Formula & Space group & System & Method & Computed band gap [eV] \\
\hline
Cd$_2$Hg$_2$ZnSe$_5$ & #8 & under biaxial strain of -1.5% in the (001) plane & hybrid DFT (HSE06) & 0.82 \\